Computed values

amorphous InGaZnO4, H atom (of a hydroxyl; nearest O at 0.975 and 1.92 Å; its O has Ga at 1.92 Å (which has 4 O), Zn at 2.16 Å (5 O)) at interstitial H (charge +1; as a hydroxyl; nearest metals Ga at 2.3 Å, Zn at 2.4 Å, Zn at 2.6 Å, In at 2.8 Å and In at 2.8 Å) by r²SCAN (remark: such values missed their lab check, which had only other elements; a learned potential made the glass; includes a lasting rearrangement of the glass) → C_Q(²H) 0.266 MHz, electric-field-gradient (EFG) asymmetry η 0.01
SiOCH, modeled as methylated amorphous SiO2 with 2.8 Si-CH3 and 1.4 OH per nm², tricarbonyl(trimethylenemethane)ruthenium adsorbed on a full inhibitor layer of tris(dimethylamino)(methyl)silane (bound by SiMe(NMe2)3 + H* → SiC5H15N2* + C2H7N; 0.7 per nm²), 1.45 nm² cell by optB88-vdW//r2SCAN+rVV10 (remark: not checked against measurements; one patch of a glass that a learned potential made; the slab may have a lower form) → molecular ΔE_ads (negative for binding) -0.77 eV